DFT-HSE06 run on O vacancy near the interface of monoclinic-phase HfO₂(001) on an amorphous SiO₂ layer, 1.7 Å into the monoclinic HfO2 from interface 2, at a site bonded to 3 Hf (remark: one site in one model; not converged with the cell's size; this method missed its lab check; includes rebonding) finished: optical level for charge +2 to +1, above the valence-band maximum of monoclinic HfO₂ = 5.62 eV, reorganisation energy released in charge state +1 after vertical charge transition from +2 = 1.50 eV, optical level for charge +1 to +2, above the valence-band maximum of monoclinic HfO₂ = 2.24 eV, reorganisation energy released in charge state +2 after vertical charge transition from +1 = 1.88 eV, total mass-weighted displacement, +2/+1 = 15.7 amu^½ Å